Computed values

NiBaGe (#62) was studied in r²SCAN, where its germanium 4p occupation number per atom equals 3.6 and its normalized first moment of the occupied Ge 4p projected density of states about EF equals -2.28 eV.